DFT results

## CsRbCd$_{2}$Sb$_{2}$ (cesium rubidium cadmium antimonide) in P4mm, tetragonal
PBEsol+D3(BJ) results
computed band-gap energy: 0.00 eV

## Sc-Zn compound Sc$_{4}$Zn in I4/mmm, tetragonal, (101) surface plane, 9.6-Å-thick slab
PBEsol results
computed band-gap energy: 0.00 eV

## Ta-Nb-Al compound TaNb$_{2}$Al$_{9}$ in C2/m, monoclinic, (110) surface plane, 10.5-Å-thick slab
BEEF-vdW results
computed band-gap energy: 0.00 eV

## VO$_{2}$ (vanadium oxide) in I4/m, tetragonal, (101) surface plane, 8.1-Å-thick slab
PBEsol results
computed band-gap energy: 0.00 eV
experimental value: bulk VO2 (phase not stated): band gap = 0.67 eV (semiconducting state, below transition)

## ZrS$_{2}$IBr in P-1, triclinic
HSE06+D3 results
computed band-gap energy: 2.24 eV

## LaPt$_{2}$ZnSi (lanthanum platinum zinc silicide) in P4/nmm, tetragonal, (100) surface plane, 4.2-Å-thick slab
HSE06 results
computed band-gap energy: 0.00 eV

## Pd2Au2Cu in C2/m, (110) surface, 3.5 Å film
HSE06 results
computed band-gap energy: 0.00 eV

## Ba4Sr2Ca3 in C2/m
HSE06 results
computed band-gap energy: 0.00 eV

## RhNbSe$_{2}$Te$_{2}$ in Pm, monoclinic, sheet, 2L
MVS results
computed band-gap energy: 0.00 eV

## tetragonal RuCs2F2Br4 in I4/mmm, no. 139
HSE06 results
computed band-gap energy: 2.38 eV

## ZrPt$_{4}$S$_{5}$Se$_{5}$ in Cm, monoclinic, sheet, 1L
HSE06+D3(BJ) results
computed band-gap energy: 1.63 eV

## Ca-Mg-La-Zn compound CaMgLa$_{4}$Zn$_{6}$ in I4/mmm, tetragonal
HSE03 results
computed band-gap energy: 0.00 eV

## Ba$_{2}$AuS$_{2}$Br in R-3m, rhombohedral
evGW0@r²SCAN results
computed band-gap energy: 4.04 eV

## tetragonal SrPdCuGe2 in I-4m2, No. 119, (100) slab, 6.5 Å film
HSE12 results
computed band-gap energy: 0.00 eV

## La-Ni compound La$_{2}$Ni$_{3}$ in Cmce, orthorhombic, (110) surface plane, 4.4-Å-thick slab
r2SCAN results
computed band-gap energy: 0.00 eV

## Sr-Pd-Al compound SrPd$_{2}$Al in Pmmn, orthorhombic, (010) surface plane, 13.7-Å-thick slab
v2-sregTM results
computed band-gap energy: 0.00 eV